Simulation summary

rev-vdW-DF2 gives an ordered monolayer of the phosphonic acid C12H27O3P (R-PO(OH)2 → RPO3* + H2, R = dodecyl) on bare Ru(0001) substrate (molecules packed at 3.17 per nm², 1 to a cell) (remark: this kind of calculation missed its lab check) a monolayer thickness (from the uncoated surface's top atom to the molecules', not counting H) of 11.7 Å.

ωB97M-V/C-PCM//B3LYP-D4 predicts that the splitting of the Si–Si bond of the SiGe model cluster Si(GeH₃)(SiH₃)(OH)-SiH₃ on reaction with the F⁻ anion under aqueous conditions (microsolvated by 3 extra waters, 1 mol/L etchant, associative route) (remark: this method missed its lab check; the change with temperature is unreliable) has a log10 of the Eyring rate per bond in s⁻¹ (80 °C, 1 mol/L of etchant) of 2.5.

HSE06-D3//r2SCAN+rVV10 predicts that CF₂ on the Ge(100)-(2×1):H surface, one H on every dimer atom (coverage 0.78 per nm², reacted: CHF2 (with H from the surface, on Ge)) (remark: not checked against measurements; other products may be lower) has a reactive adsorption energy from the gas (negative if exothermic) of -2.71 eV.

transition-state theory on HSE06-D3(BJ)//r2SCAN+rVV10 predicts that pentakis(dimethylamido)tantalum adsorbed on Cu2O(100) with 5.6 bridging OH per nm² (a model of copper's native oxide) (1.43 nm² cell, gas at 10 Pa) (remark: not checked against measurements) has a log10 of the equilibrium fractional coverage by the intact molecule, ignoring reactions (250 °C) of -2.9.

PBEsol on r2SCAN geometries gives interstitial O (2.0 Å into the amorphous SiO2 from the electrode's outer plane; nearest its centre are O at 0.0 Å, Si at 1.7 Å and Ti at 1.8 Å) in a stack of a-SiO₂ between two TiN(001) contacts (1.7 extra O/nm²) (remark: atoms' shifts narrowly missed their lab check; one small model of the interface) an initial-state N 1s binding-energy shift caused by the defect (one atom 2.9 Å from the defect's centre) of -0.13 eV, an initial-state N 1s binding-energy shift caused by the defect (one atom 3.1 Å from the defect's centre) of -0.10 eV, an initial-state O 1s binding-energy shift caused by the defect (one atom 3.2 Å from the defect's centre) of -0.08 eV, an initial-state N 1s binding-energy shift caused by the defect (one atom 3.3 Å from the defect's centre) of -0.14 eV, an initial-state Si 2p binding-energy shift caused by the defect (one atom 3.3 Å from the defect's centre) of -0.26 eV and an initial-state Ti 2p binding-energy shift caused by the defect (one atom 3.3 Å from the defect's centre) of 0.15 eV.

r2SCAN+rVV10 predicts that a surface Rh atom (bonded to 9 Rh, and to As of the adsorbate; 0.1 Å above the adsorbate-free surface's top heavy atom) beside intact adsorbed AsH3 on adsorbate-free Rh(111) (areal coverage of 1.01 per square nanometer) (remark: at best metastable, as a reacted form is lower) has a shortest bond length Rh-Rh of 2.70 Å, a longest bond length Rh-Rh of 2.73 Å and a bond length Rh-As (to the adsorbate) of 2.34 Å.

ωB97M-V/SMD//B3LYP-D4 predicts that the aqueous cleavage of the Si-O bond of Si(OH)3-OSi(OH)3 (a cluster model of SiO2) by water (no further explicit waters, etchant at 1 mol/L, associative path) (remark: this method missed its lab check) has a gas-phase electronic part of the Gibbs energy barrier at 25 °C of 105.5 kJ/mol, a continuum solvation part of the Gibbs energy barrier at 25 °C of -8.2 kJ/mol, a zero-point part of the Gibbs energy barrier at 25 °C of 9.2 kJ/mol, a thermal enthalpy part of the Gibbs energy barrier at 25 °C of -5.6 kJ/mol and an entropic (-TΔS) part of the Gibbs energy barrier at 25 °C of 34.2 kJ/mol.

ωB97M-V//PBE0-D3(BJ) gives the gas-phase reaction [Sr(NH2)2]2 → 2 Sr(NH2)2 (remark: not checked against measurements) a dissociation enthalpy at 298 K of 285.5 kJ/mol, a Gibbs energy of reaction at 298 K and 1 bar of 233 kJ/mol, a Gibbs energy of reaction at 500 K and 1 bar of 196 kJ/mol and a Gibbs energy of reaction at 700 K and 1 bar of 160 kJ/mol.

DFT-HSE06 predicts that O vacancy with added F near the amorphous SiO₂/amorphous InGaZnO₄ interface (3.1 Å into the a-InGaZnO₄ from interface 2) (remark: one site in one model; a lower structure may be missing; not checked against measurements) has a passivation reaction energy (negative if exothermic) exchanging atoms with F2 molecules (Fermi level at mid-gap of amorphous InGaZnO4) of -3.57 eV and a passivation reaction energy (negative if exothermic) from HF, releasing 1/2 H2 (Fermi level at mid-gap of amorphous InGaZnO4) of -0.67 eV.

RPBE on rescaled r2SCAN geometries predicts that interstitial F (Fᵢ) in nickel monoaluminide (NiAl) in Pm3̄m (most favorable position, F surrounded by 2 Al and 2 Ni atoms, with respect to F in gaseous F₂) (remark: not checked against measurements) has a solution energy (without zero-point energy) of 0.40 eV and a solution energy (with zero-point energy from r2SCAN) of 0.43 eV.

r2SCAN molecular dynamics gives the recoil ejection of N from the surface of clean AlN(101̄0) (PKA: N with 4 N–Al bonds to the surface, depth from topmost atom: 0.84 Å, E_PKA = 12.51 eV, direction: outward normal, cell: 0.93 nm², temperature: 0 K, one trajectory) a rise of the N (at 43.17 fs) of 3.53 Å, a rise of the N (at 56.76 fs) of 4.04 Å and a rise of the N (at 72.92 fs) of 4.51 Å.

DD-r2SCAN gives Cr incorporated on the Al sublattice (CrAl) in alpha-aluminum(III) oxide (ground-state structure at each charge state q) (remark: the supercell may bias an open shell's anisotropy; not checked against measurements) a slope of the formation energy with tensile biaxial strain in the (001) plane (charge -1, Fermi level at the valence band top) of -317 meV/%, a slope of the formation energy with tensile strain under uniaxial stress along [100] (charge -1, Fermi level at the valence band top, minimum over orientations) of -136 meV/% and a slope of the formation energy with tensile strain under uniaxial stress along [100] (charge -1, Fermi level at the valence band top, maximum over orientations) of -90 meV/%.

optB88-vdW//rev-vdW-DF2 gives dissociation of adsorbed SiF₃ into adsorbed SiF₂ and an adsorbed F atom on Si-terminated IrSi(011) (axes b < a < c) (remark: the same calculation in rev-vdW-DF2 missed its lab check) an activation barrier from the adsorbed reactant of 0.25 eV.

PBEsol + Boltzmann transport with a constant mean free path gives OsNbTe₄ in Pmn2₁ (structure optimized with r2SCAN, axes chosen so that c > b > a) (remark: the same calculation in r2SCAN missed its lab check; without dispersion, so weakly bound layers or chains may lie too far apart; so anisotropic that a polycrystal's value can lie far from the mean) an ordinary weak-field Hall coefficient at 295 K (negative if electron-like) (field along a) of 28.4 ×10⁻¹⁰ m³/C, an ordinary weak-field Hall coefficient at 295 K (negative if electron-like) (field along b) of 10.3 ×10⁻¹⁰ m³/C, an ordinary weak-field Hall coefficient at 295 K (negative if electron-like) (field along c) of 15.8 ×10⁻¹⁰ m³/C and an ordinary weak-field Hall coefficient at 295 K (negative if electron-like) (averaged over directions) of 18.2 ×10⁻¹⁰ m³/C.

DFT-r2SCAN predicts that Mo on Al's site in Ti2AlN in P63/mmc has a Bader charge of Mo of -1.64 e, a magnetic moment of Mo of 0.0 μB, a relaxation volume of 0.0 Å³, a shortest Mo-Ti distance of 2.81 Å and a shortest Mo-Al distance of 2.93 Å.

transition-state theory on optB88-vdW//r2SCAN+rVV10 gives the reaction [C2H3O2]* + RuCpEt(CO)2 → [C2H3O2]Ru(C5H5)Et(CO)* + CO (RuCpEt(CO)2 = dicarbonyl(cyclopentadienyl)(ethyl)ruthenium) at a full inhibitor layer of acetic acid (bound by AcOH + OH* → C2H3O2* + H2O; 0.7 per nm²) on methylated amorphous SiO₂ as a model for SiOCH, with 2.8 Si–CH₃ nm⁻² and 1.4 OH nm⁻² (lateral cell area 1.45 nm², under 10 Pa of gas) (remark: not checked against measurements; an unconfirmed saddle; one patch of a glass that a learned potential made; the slab may have a lower form; with estimated vibrations) a log10 of the net rate per site in s⁻¹, ignoring competing reactions (150 °C) of -21.7, a log10 of the net rate per site in s⁻¹, ignoring competing reactions (250 °C) of -17.8 and a log10 of the net rate per site in s⁻¹, ignoring competing reactions (350 °C) of -15.2.